RhBO3 [R-3c], Pt atom occupying a Rh lattice site (PtRh), site fraction 1/8 by r2SCAN+SOC => net spin magnetic moment per cell 0.975 Bohr magnetons, maximum local spin moment 0.477 Bohr magnetons, largest magnitude of the atomic orbital moment μL 0.085 Bohr magnetons
rhombohedral KNbO3 [R3m], Ni substituting for Nb, 25% Ni by DFT-LDA (remark: doubtful: the moment doesn't fit the electron count, so bands are partly filled on this k-mesh) => net spin magnetic moment per cell 0.532 Bohr magnetons, maximum local spin moment 0.036 Bohr magnetons
stannite-type CZTS, Pt atom occupying a Zn lattice site (PtZn), site fraction 1/4 by r²SCAN (remark: doubtful: the moment doesn't fit the electron count, so bands are partly filled on this k-mesh) => net spin magnetic moment per cell 0.665 Bohr magnetons, maximum local spin moment 0.200 Bohr magnetons
ordered GaSe0.625S0.375 [P3m1], Zn atom occupying a Ga lattice site (ZnGa) (site 2 of 8), site fraction 1/24 by rVV10 (remark: doubtful) => net spin magnetic moment per cell 0.122 Bohr magnetons, maximum local spin moment 0.011 Bohr magnetons
NbLi5O5 [C2/c], neutral missing Li atom (VLi) (site 1 of 3), cell size N_atoms = 44 by LC-ωPBE => net spin magnetic moment per cell 1 Bohr magnetons
VY2O5 [C2/c], Sb atom occupying a vanadium lattice site (Sb_V), site fraction 1/4 by AM05 => net spin magnetic moment per cell 2 Bohr magnetons, maximum local spin moment 0.858 Bohr magnetons
Ni7Ge [P-6m2] by r²SCAN => net spin magnetic moment per cell 7.561 Bohr magnetons, maximum local spin moment 0.779 Bohr magnetons
silver aluminum sulfide (AgAlS2) [P3m1], Pt atom occupying an Al lattice site (PtAl), site fraction 1/9 by TASK => net spin magnetic moment per cell 1 Bohr magnetons, maximum local spin moment 0.442 Bohr magnetons
V3SrO7 [Pmmn], Nb atom occupying a vanadium lattice site (Nb_V) (9-fold site), site fraction 1/12 by GGA-PBEsol => net spin magnetic moment per cell 12 Bohr magnetons, maximum local spin moment 0.766 Bohr magnetons
barium orthotitanate (Ba2TiO4) [P2_1/c], Fe atom occupying a Ti lattice site (FeTi), site fraction 1/4 by r²SCAN => net spin magnetic moment per cell 4 Bohr magnetons, maximum local spin moment 2.930 Bohr magnetons
24R-silicon carbide [R3m], Be atom occupying a Si lattice site (BeSi) (site 4 of 8), with 12.5% beryllium by r²SCAN (remark: doubtful) => net spin magnetic moment per cell 0.464 Bohr magnetons, maximum local spin moment 0.185 Bohr magnetons
Mn2Ba3S6 [Fmmm], La atom occupying a Ba lattice site (LaBa) (8-fold site), site fraction 1/9 by HSE => net spin magnetic moment per cell 25 Bohr magnetons, maximum local spin moment 3.998 Bohr magnetons